Computed values

* (010)-oriented K2HSBr surface [P21/m], 9.6 Å slab: r2SCAN surface energy 0.25 J/m2